DFT results

Compound; Case; Method; Remark; Change in specific resistance relative to the clean grain boundary [fΩ m²]; Specific resistance [fΩ m²]; Mean electron reflectance [%]; Ballistic Landauer conductance per unit area [×10¹⁵ S/m²]
N at the Σ13 (431) symmetric tilt boundary with a [-111] tilt axis in bcc molybdenum; interstitial segregant, 0.99 atoms/nm² of boundary; r2SCAN + Landauer transport; "this method missed its lab check on pure metals' clean boundaries; may not be converged"; 0.013; 0.824; 49.4; 0.5997
H at the Σ3 (112)[1-10] symmetric tilt grain boundary in fcc Cu; interstitial, 3.19 solute atoms per nm²; r2SCAN + Landauer transport; "this method missed its lab check on pure metals' clean boundaries; may not be converged"; 0.082; 0.187; 17.4; 0.9311
Al-decorated (11-21)[1-100] symmetric tilt grain boundary in hcp Ru; on Ru sites, solute coverage 4.77 atoms/nm²; LAK + Landauer transport; "the same calculation in r2SCAN missed its lab check on pure metals' clean boundaries; the solute changed the boundary's structure; may not be converged"; 0.26; 0.658; 50.9; 0.7731